Calculated properties

Ca₂Zn₇Al (P4̄m2) was studied in r2SCAN meta-GGA, where its net magnetic moment μ equals 0.00 μB per atom.
Within HSE06 hybrid DFT, CaAlO(BO₃) (Ccc2) is found to have a calculated electronic band gap of 6.59 eV.
orthorhombic GeS (Pnma) (light: sun, lifetime: 1, gap: HSE06, bands: semilocal) was studied in HSE06, with r2SCAN's spin-orbit correction, where its calculated band gap Eg in the photovoltaic cell equals 1.65 eV. In the lab, it shows a band gap of 1.77 eV (B16).
The (101̄0) surface plane of Zr₅ZnPb₃ (P6₃/mcm) was studied in r2SCAN meta-GGA, where its WF equals 4.26 eV.
Within r2SCAN+rVV10, ordered CdSn₀.₅Si₀.₅As₂ (I4̄) is found to have a net magnetic moment μ of 0.00 μB per atom.
PuGa₃ (P6₃/mmc) was studied in r2SCAN meta-GGA, where its density equals 9.65 g/cm3, its energy relative to competing phases equals -10 meV per atom, its cohesive energy Ec equals 3.41 eV per atom and its DOS at EF equals 0.67 per eV per atom. Experiment gives it a density of 9.48 g/cm³ (Ni3Sn type, X-ray).
Rb₃YF₆ (I4/mmm) was studied in G0W0 with the Bethe-Salpeter equation (from r2SCAN), where its calculated optical band gap (G0W0-BSE) equals 7.97 eV, its lowest direct excitonic transition energy from G₀W₀ and the Bethe–Salpeter equation equals 7.98 eV and its calculated electron–hole binding energy counted in the optical gap E_opt equals 1.41 eV.
MnV₂O₄ (Fd3̄m) (element: V) was studied in PBEsol+U+V, where its average linear-response Hubbard U equals 5.82 eV, its average intersite interaction V with the ligands from linear-response theory equals 0.98 eV and its d character of the VBM (PBEsol+U+V) equals 48 %.
Within r2SCAN meta-GGA, Ti₃ZnO (Cmcm) is found to have a net magnetic moment μ of 0.00 μB per atom.
Within r2SCAN meta-GGA, Cu₂MgSiSeS₃ (Cm) is found to have a net magnetic moment μ of 0.00 μB per atom.
Within PBEsol+DMFT at 600 K with a fixed double counting, paramagnetic, Fe₈Co₂Ga (C2/m) is found to have a calculated paramagnetic-phase band gap from dynamical mean-field theory of 0.0 eV, a largest DMFT instantaneous local moment m_inst along the spin quantisation axis of 2.55 Bohr magnetons and a maximum single-axis long-lived local moment of the paramagnetic phase from DMFT of 2.20 Bohr magnetons.
Within r2SCAN meta-GGA, the (001) surface plane of Ti₃Pd₅ (P4/mmm) is found to have an E_surf of 1.95 J m-2.
Ca₆Mg₇H₂₆ (C2/m) was studied in HSE06 hybrid DFT, where its calculated min. direct gap equals 3.97 eV.
Within r2SCAN meta-GGA, the (0001) surface plane of Na₂Mg(SO₄)₂ (P3̄) is found to have an E_surf of 0.28 J m-2.
BaLu₂S₄ (Pnma) was studied in r2SCAN meta-GGA, where its heat of formation equals -2.43 eV per atom.
Within PBEsol+DMFT at 600 K with U = 7.9 eV and a fixed double counting, Hf₂Co₇ (Fmmm) (u: 7.9, double counting: fixed, bands: pbesol, kelvin: 600) is found to have a magnetic-ion character at the poorer band edge in DMFT, set to 0 if gapless or if a wide band determines the gap of 0.00 %.
V3MoO6 (R3) was studied in r2SCANh, where its volume equals 10.4 A^3/atom.
Fe₃Co₄Si (P4/mmm) (double counting: fixed, bands: pbesol, kelvin: 600) was studied in PBEsol+DMFT at 600 K with a fixed double counting, paramagnetic, where its calculated paramagnetic-phase band gap from dynamical mean-field theory equals 0.0 eV, its maximum single-axis long-lived local moment of the paramagnetic phase from DMFT equals 2.52 Bohr magnetons and its largest DMFT instantaneous local moment m_inst along the spin quantisation axis equals 2.75 Bohr magnetons.
Within PBEsol+DMFT at 600 K with a fixed double counting, paramagnetic, CaCo₂Si₂ (I4/mmm) is found to have a calculated paramagnetic-phase band gap from dynamical mean-field theory of 0.0 eV, an effective mass enhancement from dynamical mean-field theory of 1.20, a DMFT Sommerfeld coefficient per mole of formula units of 5.4 mJ/(mol K²), an instantaneous local moment from dynamical mean-field theory of 1.349 Bohr magnetons and a DMFT persistent local moment of 0.09 Bohr magnetons.
Within r2SCAN+U+rVV10, Tl4Ni7(PO4)6 (Cm) is found to have a shear modulus of elasticity of 50 GPa and an elastic modulus (E) of 130 GPa.
The (100) surface plane of Cd₂Ge₂Sb₃N (C2) was studied in DFT (PBEsol), where its E_surf equals 0.47 J m-2.
Within r2SCAN meta-GGA, Fe₅Al₄Si (P4/mmm) is found to have a heat of formation of -0.23 eV per atom.
Mg₂VF₆ (P4₂/mnm) was studied in r2SCAN+U, where its shear modulus of elasticity equals 46 GPa and its elastic modulus (E) equals 120 GPa.
C14 ZrAl₂ (P6₃/mmc) was studied in r2SCAN meta-GGA, where its bulk modulus equals 122 GPa.